Calculations on Ta2Ga3 in C2/m with r2SCAN yield a minimum Ta–Ga interatomic distance of 2.66 Å and a distance between nearest gallium atoms of 2.80 Å. With r2SCAN, we obtain for Na3Li3MgCl8 in R-3m, No. 166 a minimum Mg–Cl interatomic distance of 2.51 Å, a minimum Li–Cl interatomic distance of 2.60 Å and a minimum Na–Cl interatomic distance of 2.76 Å. With r2SCAN+U, we obtain for Ac2CuPdO6 in P21/c, No. 14 a Cu-projected spin moment magnitude from a calculation with spin-orbit coupling of 0.65 μB. Calculations on TaV5W4 in P4/mmm with r2SCAN yield a spectral position of the reflectivity minimum of 400 nm and a reflectivity at the dip of 52 %. With r2SCAN, we obtain for CaF2 in P42/mnm a F 2p orbital occupancy per atom of 5.8 and a centroid of the occupied F 2p PDOS (E_VBM = 0) of -0.86 eV. Calculations on Ti4GaC2Sb in P-6m2, No. 187 with r2SCAN yield a V/N of 14.3 Å3/atom. Calculations on distrontium cerate in Pbam, No. 55 with r2SCAN shifted to the HSE06 gap yield a long-wavelength refractive index of 1.93, an electronic dielectric constant of 3.73, a RI at 589 nm of 1.98, a zero-frequency electronic birefringence Δn(0) of 0.045, a 589 nm birefringence of 0.053 and an Abbe value of 29. Calculations on Li6Mn5SbO12 in C2, No. 5 with r2SCAN+U yield an average net Bader charge per Li atom of 0.90 e, an average net Bader charge per Mn atom of 1.66 e, an average net Bader charge per Sb atom of 3.02 e and an average net Bader charge per O atom of -1.39 e. Calculations on C24H38Cu4I6N4O4 in P-1, No. 2 with HSE06 yield a calculated bandgap of 2.70 eV. With r2SCAN, we obtain for Sr2Rh4GaGe3 in P-4m2, No. 115 a Rh 4d orbital occupancy per atom of 8.5, a barycentre of the filled part of the Rh 4d band referenced to the Fermi energy of -2.71 eV, a Ga 4s orbital occupancy per atom of 1.3, a barycentre of the filled part of the Ga 4s band referenced to the Fermi energy of -6.65 eV, a Ga 4p orbital occupancy per atom of 2.1 and a barycentre of the filled part of the Ga 4p band referenced to the Fermi energy of -3.30 eV. With r2SCAN, we obtain for Y3Co2Ge7 in Cmmm, No. 65 a V/N of 18.1 Å3/atom. Calculations on K4ReO5 in I4, No. 79 with r2SCAN yield a VB effective density of states at 300 K of 5.5e+20 per cm³, a ΔE to next VB (same spin) of 2.48 eV and an energy separation between the spin-up and spin-down valence-band maxima of 2.27 eV.